First-principles data

Calculations on Mn(110) (space group Fm$\bar{3}$m) (16.1 Å thin film) with GGA-PBE (remark: doubtful) yield a density of states within about 0.2 eV of the Fermi level of 1.529 states/eV per atom.
With DFT-LDA, we obtain for fcc Pd(110) (11.1 Å thin film) a density of states within about 0.2 eV of the Fermi level of 2.342 states/eV per atom.
Calculations on Cu$_2$MgTi(110) (space group P4/mmm) (8.8 Å thin film) with GGA-PBE yield a density of states within about 0.2 eV of the Fermi level of 0.836 states/eV per atom and a largest spin moment on one atom of 0.283 μB.
Calculations on a (100) surface slab of CFe$_3$ (thickness t ≈ 8 Å) with GGA-PBE yield a density of states within about 0.2 eV of the Fermi level of 0.909 states/eV per atom, a spin polarisation near the Fermi level of -37.49 % and a largest spin moment on one atom of 2.569 μB.
With GGA-PBEsol, we obtain for hcp Al (space group P6$_3$/mmc) a density of states within about 0.2 eV of the Fermi level of 0.413 states/eV per atom and a mean Fermi velocity of 15.13 10⁵ m/s.
With GGA-PBE, we obtain for NiAl5 (space group Cmmm) a density of states within about 0.2 eV of the Fermi level of 0.447 states/eV per atom.
Calculations on MoW(100) (space group Cmmm) (6.3 Å thin film) with vdW-DF-cx yield a density of states within about 0.2 eV of the Fermi level of 1.242 states/eV per atom.
With rSCAN, we obtain for LaLi$_4$Rb (space group P6/mmm) a density of states within about 0.2 eV of the Fermi level of 0.801 states/eV per atom.
Calculations on C$_3$Nb$_2$Ta(10$\bar{1}$0) (space group P$\bar{3}$m1) (8.2 Å thin film) with GGA-PBE yield a density of states within about 0.2 eV of the Fermi level of 0.368 states/eV per atom.
With r²SCAN, we obtain for CNVW(11$\bar{2}$0) (space group R3m) (7.6 Å thin film) a density of states within about 0.2 eV of the Fermi level of 0.557 states/eV per atom.
Calculations on BaGeIn$_2$Si(100) (space group I4mm) (4.6 Å thin film) with GGA-PBEsol (remark: doubtful) yield a density of states within about 0.2 eV of the Fermi level of 0.334 states/eV per atom.
With r²SCAN, we obtain for NbO$_4$W(100) (space group Cmmm) (14.0 Å thin film) a density of states within about 0.2 eV of the Fermi level of 0.496 states/eV per atom.
With optB88-vdW, we obtain for a two-dimensional crystal of S$_3$SeSnTa (space group Pm) (2 monolayers) a density of states within about 0.2 eV of the Fermi level of 0.351 states/eV per atom.
With GGA-PBEsol, we obtain for AlMoTi$_2$(110) (space group Fm$\bar{3}$m) (4.4 Å thin film) a density of states within about 0.2 eV of the Fermi level of 1.574 states/eV per atom.
Calculations on NbSe$_2$ (space group P6$_3$/mmc) with PBE+D3(BJ) yield a density of states within about 0.2 eV of the Fermi level of 0.918 states/eV per atom.
Calculations on the (0001) surface of NbGe2 (space group P6222) (9.1 Å film) with r²SCAN yield a density of states within about 0.2 eV of the Fermi level of 0.814 states/eV per atom.